First-principles data

According to transition-state theory on HSE06-D3(BJ)//r2SCAN+rVV10 (no better than guessing on published processes), the initial uptake of (tert-butyl)phosphine with no inhibitor on bare Si(100), with buckled dimers (p(2×2)) versus amorphous Si2N2O with 1.7 NH2, 3.4 OH and 3.4 NH per nm² (precursor at 10 Pa) (remark: r2SCAN+rVV10 missed its lab check on sticking probabilities; first steps on ideal surfaces, not a film's selectivity; one patch of a glass that a learned potential made; the limits are for a further step that takes 1 s or no time; the slab has a lower form; this approach missed its lab check on selectivity; uptake on bare Si may be too low) has a lower limit of log10 of the uptake rate on bare Si over that on Si2N2O (500 °C) of 10.2, a lower limit of log10 of the uptake rate on bare Si over that on Si2N2O (600 °C) of 8.0, a upper limit of log10 of the uptake rate on bare Si over that on Si2N2O (500 °C) of 14.7 and a upper limit of log10 of the uptake rate on bare Si over that on Si2N2O (600 °C) of 14.9.